DFT results

crystal & space group & theory & remark & volume [Å³ per atom] \\
\hline
TlErTe2 & R-3m & r2SCAN meta-GGA & not the ground state; doubtful: the cell isn't fully relaxed & 34.4 \\
Rb2HfBr6 & I4/m, #87 & PET-OMat-S (machine-learned potential) & - & 37.3 \\